Si(110) surface with all other sites capped by H, band of the Si-H stretch of SiH bonded to three Si (2 modes per cell) beside the reacting site before the step Ge2H6(g) → GeH3* + GeH3* (at two bonded surface atoms (bare Ge and bare Ge)), A_cell = 1.3 nm² by rev-vdW-DF2 (remark: not checked against measurements) → absolute IR intensity A per cell (E-field perpendicular to the surface) 20 km/mol
bare monoclinic HfO2(-111), band of the antisymmetric Hf-O stretch of O bonded to three Hf and Mo (one mode per cell) at the reacting site after the step MoCl5 → MoCl4* + Cl*, 1.3 nm² cell by rev-vdW-DF2 (remark: not checked against measurements; the product may have lower forms; less sure, as it couples to atoms that were held) → absolute IR intensity A per cell (E-field perpendicular to the surface) 0.0 km/mol
amorphous SiO2 with 4.1 OH per nm², band of the twist of CH2 bonded to C and N (mixed with the umbrella of CH3 bonded to C; the higher in wavenumber of 2 such; one mode per cell) at the reacting site after the step O-H* + SiMe3(NEt2) → O-SiMe2(NEt2)* + CH4, 1.5 nm² cell by r2SCAN+rVV10 (remark: not checked against measurements; one small patch, and a learned potential made the glass; the product may have lower forms) → absolute IR intensity A per cell (E-field perpendicular to the surface) 0.0 km/mol
4H-SiC(0001) with 1 ML of OH atop the surface Si atoms, band of the O-H stretch of hydrogen-bonded OH bonded to Si (the 3rd highest in wavenumber of 3 such; one mode per cell) at the reacting site after the step O-H* + HfCl4 → O-HfCl3* + HCl, A_cell = 1.0 nm² by r2SCAN+rVV10 (remark: not checked against measurements; an idealized termination; the product may have lower forms) → absolute IR intensity A per cell (E-field perpendicular to the surface) 220 km/mol
germanium (100)-(2×1) surface with one OH group and one hydrogen atom per dimer and the groups lined up on one side of the row, band of the torsion of OH bonded to Ge (the higher in wavenumber of 2 such; one mode per cell) at the reacting site after the step O-H* + Hf(NEtMe)4 → O-Hf(NEtMe)3* + HNEtMe, A_cell = 1.3 nm² by r2SCAN+rVV10 (remark: not checked against measurements; the product may have lower forms) → absolute IR intensity A per cell (E-field perpendicular to the surface) 0.0 km/mol
pristine Rh(111) slab, band of the N-H stretch of NH bonded to N and two Rh (one mode per cell) at the reacting site after the step N2H4 → NHNH2* + H* (N2H4 dissociates at a bond to H), A_cell = 1.0 nm² by r2SCAN+rVV10 (remark: not checked against measurements; the product may have lower forms) → absolute IR intensity A per cell (E-field perpendicular to the surface) 4.1 km/mol
β-Si3N4(10-10) covered with NH2 (4.5 nm⁻²) and NH (4.5 nm⁻²), band of the Hf-Cl stretch of Cl bonded to Hf (the lower in wavenumber of 2 such; one mode per cell) at the reacting site after the step N-H* + HfCl4 → N-HfCl3* + HCl, A_cell = 1.3 nm² by rev-vdW-DF2 (remark: not checked against measurements; the product may have lower forms; less sure, as it couples to atoms that were held) → absolute IR intensity A per cell (E-field perpendicular to the surface) 0.2 km/mol
AlN(10-10) with all Al on-top sites singly occupied by OH and all N on-top sites by H, band of the bend of OH bonded to Al (mixed with the Al-O stretch of OH bonded to Al; 4 modes per cell) at the reacting site before the step O-H* + HfCl4 → O-HfCl3* + HCl, A_cell = 0.9 nm² by GGA-PBEsol (remark: not checked against measurements; rough, from few k-points) → absolute IR intensity A per cell (E ∥ surface, both directions summed) 480 km/mol
pristine Ir(111) slab, band of the skeletal bend at CH bonded to two C and Ir (mixed with the antisymmetric Ir-C stretch of CH bonded to two C and Ir; the 3rd highest in wavenumber of 4 such; one mode per cell) at the reacting site after the step RuCp2 → Ru(C5H5)* + C5H5*, A_cell = 1.0 nm² by GGA-PBEsol (remark: not checked against measurements; the product may have lower forms) → absolute IR intensity A per cell (E-field perpendicular to the surface) 0.0 km/mol
pristine Ru(0001) slab, band of the skeletal bend at N bonded to two C and two Ru (mixed with the antisymmetric Ru-N stretch of N bonded to two C and two Ru; the 2nd highest in wavenumber of 3 such; one mode per cell) at the reacting site before the step NMe2* → MeN=CH2* + H* (earlier: NMe2 is adsorbed alone), A_cell = 1.0 nm² by GGA-PBEsol (remark: not checked against measurements) → absolute IR intensity A per cell (E-field perpendicular to the surface) 0.0 km/mol
hydroxylated α-Al2O3(0001), with 15.3 bridging OH per nm², band of the bend of OH bonded to two Al and Ti (the 2nd highest in wavenumber of 4 such; one mode per cell) at the reacting site after the step O-SiMe3* + TiCl4 → O-TiCl3* + SiMe3Cl (earlier: SiMe3(NMe2) binds at O-H and loses NMe2 as HNMe2), 1.4 nm² cell by GGA-PBEsol (remark: not checked against measurements; the product may have lower forms) → absolute IR intensity A per cell (E-field perpendicular to the surface) 44 km/mol
pristine W(110) slab, band of the C-O stretch of CO bonded to Mo (the 3rd highest in wavenumber of 3 such; one mode per cell) at the reacting site after the step Mo(CO)6 → Mo(CO)5* + CO*, A_cell = 1.1 nm² by rev-vdW-DF2 (remark: not checked against measurements; the product may have lower forms) → absolute IR intensity A per cell (E-field perpendicular to the surface) 38 km/mol